{"formula": "CrMnB₈", "sg": "C2/m", "xc": "PBEsol", "average volume per atom [Å³ per atom]": 7.2}
{"formula": "KCdCl₃ (potassium cadmium trichloride)", "sg": "Pm3̄m", "xc": "PBE", "average volume per atom [Å³ per atom]": 28.8}